Calculated properties

| formula | symmetry | case | functional | remark | isotropic ²⁷Al hyperfine coupling a [MHz] | axial ²⁷Al hyperfine coupling b (A∥ = a + 2b) [MHz] |
|---|---|---|---|---|---|---|
| alpha-aluminum(III) oxide | R-3c | Re_Al, charge +2, spin 1, about C1 symmetry, nucleus: Al with 6 O at 1.81 to 2.05 Å, 2.9 Å from the atom with the most spin | hybrid DFT (HSE06) | the isotropic part lacks core polarization | 8.72 | 0.96 |
| wurtzite aluminium nitride | - | Sc_Al-V_N associate, charge -1, spin 1, about Cs symmetry, nucleus: Al with 4 N at 1.86 to 1.93 Å, 3.05 Å from the atom with the most spin | hybrid DFT (HSE06) | the isotropic part lacks core polarization | -5.12 | 1.29 |